Simulation summary

| Compound | Functional | Remark | log10 of the tunneling current density at breakdown [A/cm²] |
|---|---|---|---|
| 2H-C (thickness 9 µm, doping 2E15 cm⁻³) | Quantum ESPRESSO (PBE) | an upper limit | -20 |
| 1.8 µm of GaP, doped to 1e16 cm⁻³ | VASP (PBE) | an upper limit | -20 |
| GaAs with a thickness of 0.5 µm and a doping concentration of 2 × 10¹⁵ cm⁻³ | VASP (mBJ) | an upper limit | -20 |
| (GeSi)(Si) with a thickness of 1.38 µm and a doping concentration of 2 × 10¹⁵ cm⁻³ | VASP (mBJ) | an upper limit | -20 |
| GeSi with a thickness of 1 µm and a doping concentration of 1 × 10¹⁵ cm⁻³ | VASP (mBJ) | an upper limit | -20 |
| 5 µm of 2H-BP, doped to 1e17 cm⁻³ | VASP (PBE) | an upper limit | -20 |
| Al₂Ga₂As₃P with a thickness of 1.4 µm and a doping concentration of 1 × 10¹⁵ cm⁻³ | band-to-band tunnelling in the simulated diode, from HSE06-matched PBE bands | an upper limit | -20 |
| AlSb with a thickness of 1.5 µm and a doping concentration of 1 × 10¹⁵ cm⁻³ | band-to-band tunnelling in the simulated diode, from HSE06-matched PBE bands | an upper limit | -20 |
| AlGa₃As₄ with a thickness of 0.95 µm and a doping concentration of 1 × 10¹⁵ cm⁻³ | VASP (mBJ) | an upper limit | -20 |
| Ga₄As₃P with a thickness of 0.65 µm and a doping concentration of 1 × 10¹⁵ cm⁻³ | band-to-band tunnelling in the simulated diode, from HSE06-matched PBE bands | - | -18.4 |
| 10 µm thick, 2.9×10¹⁶ cm⁻³ doped wurtzite AlGaN₂ drift region | Band-to-band tunnelling model with HSE06 gap and PBE momentum matrix elements | - | -12.9 |
| 1.1 µm of InP, doped to 1e15 cm⁻³ | band-to-band tunnelling in the simulated diode, from HSE06-matched PBE bands | - | -14.4 |